DFT results

HfO₂(001) (monoclinic, hydroxylated, bridging OH at 7.6 nm⁻²), Cl atom (bonded to Cl) of intact adsorbed Cl2, θ = 0.95 nm⁻² by r2SCAN ΔSCF on r2SCAN+rVV10 geometries (remark: its lab check passed, but had no case like this; less sure, as electrons probably drifted into a level that the hole pulls down) -> Cl 2p3/2 BE (vs. E_vac of the adsorbate-free surface, one-point calibration to experiment) 204.63 eV